* BaAuGe3 (I4mm): r²SCAN volumetric mass density 8.06 g/cc, E_coh 3.89 eV/atom, Fermi-level density of states 0.23 per eV per atom
* F₃KMo (I4/mcm, #140): r²SCAN magnetic moment per atom 0.00 μB per atom
* BeF₄Mg (I4₁/amd, #141): HSE calculated direct band gap 10.35 eV
* RhRuVZn (P4/nmm, #129): r²SCAN E_form -0.47 eV/atom